amorphous Ga-Zn oxide (Ga:Zn = 5:1), Ga atom (bonded to 5 O at 1.89 to 2.18 Å), defect-free, quenched sample 5 | DFT (r2SCAN) (remark: such values missed their lab check; a learned potential made the glass) | quadrupole coupling C_Q of ⁷¹Ga: 12.7 MHz | field-gradient asymmetry η: 0.52
hydroxylated rutile SnO2(110), with 4.7 terminal OH and 4.7 bridging OH per nm², reaction OH* + HCOOH → O2CH* + H2O (surface group's replacement), 1.29 nm² cell | r2SCAN+rVV10 (remark: sensitive to the slab's thickness) | zero-point correction to the activation barrier (from the adsorbed state): -0.02 eV | zero-point correction to the transition-state energy (relative to the separated reactants): -0.01 eV | zero-point correction to the adsorption energy before reaction: 0.01 eV | zero-point correction to the reaction energy (from the separated reactants to the separated products): -0.09 eV
hexagonal NbSi₂ [P6₂22, No. 180], vacancy-mediated migration of Mg, on Si's site, paired with a vacancy of Si | optB86b-vdW on r2SCAN geometries (remark: the same calculation in r2SCAN missed its lab check) | activation energy of diffusion at a fixed vacancy concentration: 0.73 eV
bare ZrO₂(001) (monoclinic, rearranged, 5.6 O replaced per nm², 2 F added per O removed), 1.07 nm² cell | r2SCAN+rVV10 | mean Bader charge (added F bonded to 2 Zr): -0.75 e | mean F-Zr bond length (added F bonded to 2 Zr): 2.111 Å
Zn at the Σ9 (114)[11̄0] symmetric tilt grain boundary in bcc W, substituting for W, 4.69 solute atoms per nm² | r2SCAN + Landauer transport (remark: this method missed its lab check on pure metals' clean boundaries; may not be converged) | specific resistance added to the clean boundary's: 0.45 fΩ m² | specific resistance: 1.77 fΩ m² | mean electron reflection probability: 60.7 % | Landauer conductance per area: 0.3422 ×10¹⁵ S/m²
indium zinc oxide (amorphous, 1 In per 2 Zn), In atom (bonded to 6 O; 3.98 Å from the defect) at an O vacancy holding one H (charge -1; as H on metal; the missing O was bonded to 5 Zn; nearest metals Zn at 1.8 Å, Zn at 1.9 Å, Zn at 2.1 Å, Zn at 2.2 Å and Zn at 2.3 Å) | DFT (r2SCAN) (remark: not checked against measurements; a learned potential made the glass; it may ionize in a larger cell; metals trap two of the electrons, and in HSE06 such forms are almost never as stable as charge +1; without the cell's charged background, about 0.2 eV higher per unit of positive charge; with the core hole its sign may differ) | initial-state In 1s binding-energy shift (relative to its element's mean in the defect-free film): 0.23 eV | initial-state In 1s binding-energy shift (relative to the same atom without the defect): 0.03 eV
α-Al2O3 [R-3c], C on O's site next to interstitial Cu, charge 0, C1 symmetry, atom: the defect's C, with 4 Al and 1 Cu as neighbours | DFT (r2SCAN) | single-atom (Einstein) wavenumber (stiffest axis, with all other atoms held): 890 cm-1 | single-atom (Einstein) wavenumber (middle axis, with all other atoms held): 820 cm-1 | single-atom (Einstein) wavenumber (softest axis, with all other atoms held): 676 cm-1
clean platinum (111) surface, ordered monolayer of the alkyne C6H10 (R-C≡CH → RCC* + ½ H2, R = butyl), 3.75 molecules per nm², 1 per cell | BEEF-vdW on rev-vdW-DF2 geometries (remark: not checked against measurements) | reaction energy per molecule (from the uncoated surface and the gas, negative if favourable): -0.91 eV | work function of the uncoated surface: 5.92 eV
tetragonal O₃SrTi [I4/mcm, No. 140], Os replacing Ti, net spin 2 μB at charge +2 and 3 μB at charge +1 | DD-r2SCAN (remark: depends on the cell's size; may include a distortion of the host itself; such values missed their lab check) | relaxation energy (charge +2, from the geometry of charge +1): 0.87 eV | Huang Rhys factor (charge +2, from the geometry of charge +1): 15 | effective phonon energy (charge +2, along the +2/+1 configuration coordinate): 48 meV | relaxation energy (charge +1, from the geometry of charge +2): 0.91 eV | Huang Rhys factor (charge +1, from the geometry of charge +2): 16 | effective phonon energy (charge +1, along the +2/+1 configuration coordinate): 48 meV
zincblende AsGa, As-on-Ga antisite defect neighboring a H interstitial, charge 0, spin 1/2, about C3v symmetry, nucleus: As with 3 Ga at 2.43 Å, 4.06 Å from the atom with the most spin | hybrid DFT (HSE06) (remark: this charge is never the stable one; the isotropic part lacks core polarization; in a test radical the isotropic part was over 25% off the all-electron value) | isotropic ⁷⁵As hyperfine coupling a: 116 MHz | axial ⁷⁵As hyperfine coupling b (A∥ = a + 2b): 19.4 MHz
the aqueous cleavage of the Ta-O bond of TaO(OH)2-OTaO(OH)2 (a cluster model of Ta2O5) by water, no further explicit waters, etchant at 1 mol/L, hydrolysis | LC-ωPBE-D3(BJ)/SMD//B3LYP-D4 (remark: this method missed its lab check; includes the metal's uptake of water; the metal may hold too few waters; forms with a further bridge, which can be much lower, were left out) | Gibbs energy of the reactant complex relative to the separated reactants (25 °C): -11.6 kJ/mol | Gibbs energy of the transition state relative to the separated reactants (Ta-O breaks, 25 °C): 37.0 kJ/mol | Gibbs energy of the product complex relative to the separated reactants (25 °C): 18.7 kJ/mol
hexagonal AlCV₂ [P6₃/mmc, No. 194], vacancy-mediated migration of Re, on Al's site, paired with a vacancy of Al | PBEsol on r2SCAN geometries (remark: not checked against measurements) | solute-vacancy binding energy (positive if they attract): -0.06 eV
the second intermediate in the aqueous cleavage of the Ge-Si bond of Ge(SiH3)(OH)2-SiH3 (a cluster model of SiGe) by OH⁻, 4 further explicit waters, etchant at 1 mol/L, associative path; at this point: with the bond broken and a new group on the center | B3LYP-D4/C-PCM | Ge-Si distance (bond to the leaving group): 4.209 Å
a-InGaZnO (In:Ga:Zn = 1:4:1), O atom (bonded to 2 Ga and 1 Zn at 1.83 to 1.93 Å), defect-free, quenched sample 6 | DFT (r2SCAN) (remark: such values missed their lab check; a learned potential made the glass) | quadrupole coupling C_Q of ¹⁷O: 5.86 MHz | field-gradient asymmetry η: 0.09
the aqueous equilibrium [InI(H2O)5]²⁺ + I⁻ ⇌ [InI2(H2O)4]⁺ + H2O | ωB97M-V/C-PCM//B3LYP-D4 with no outer waters (remark: the same calculation in ωB97M-V/SMD missed its lab check) | log10 of the binding constant at 25 °C: 9.8
1 ML H(fcc)/Ru(0001), N atom (in a molecule with no bond to the surface; bonded to H, C and N) of intact adsorbed benzotriazole, coverage 0.99 per nm² | r2SCAN+rVV10 | bond length N-H: 1.01 Å | bond length N-C: 1.36 Å | bond length N-N: 1.36 Å | height above the adsorbate-free surface's top heavy atom: 3.7 Å